Computed values

| formula | method | remark | adsorption energy referenced to the isolated gas-phase atom (negative if bound) [eV] |
|---|---|---|---|
| Ta monomer on Ir(110) | PBEsol | the same calculation in r2SCAN+rVV10 missed its lab check on metal adatoms | -9.884 |
| single W adatom on the Cu(111) surface whose outermost layer is one-quarter Pb | PBEsol | the same calculation in r2SCAN+rVV10 missed its lab check on metal adatoms; the adatom is metastable, as it's lower once it enters or rearranges the surface; functionals disagree on its spin; the added element's arrangement is assumed | -4.577 |
| isolated Al adatom on Al(111) with 0.25 ML of Mg substituted into the surface layer | RPBE | the same calculation in r2SCAN+rVV10 missed its lab check on metal adatoms; the added element's arrangement is assumed | -2.646 |
| a single Cl adatom on Pd(111) | RPBE | not checked against measurements; the slab's magnetism may be an artefact | -2.750 |
| a single Ga adatom on Ru(0001), with a full layer of H in fcc hollows | r2SCAN+rVV10 | this method missed its lab check on metal adatoms | -2.619 |
| C monomer on Nb(100) | r2SCAN+rVV10 | not checked against measurements | -9.526 |